DFT results

one F atom on an unsupported h-BN monolayer with a 21.8° misorientation tilt boundary of five- and seven-membered rings bearing B–B bonds, landing site on approach from the upper side, the relaxed defect's two faces being inequivalent / r2SCAN+rVV10 (remark: the gap may be that of the cell's other boundary) / theoretical occupied–unoccupied gap at the Brillouin-zone centre (96-atom periodic sheet): 2.08 eV
one Ar atom on free-standing monolayer h-BN with a 13-atom hole (the three rings about one B) whose 9 rim atoms each carry one H, physisorbed configuration / HSE06-D3(BJ) on r2SCAN+rVV10 geometries / theoretical occupied–unoccupied gap at the Brillouin-zone centre (92-atom periodic sheet): 5.69 eV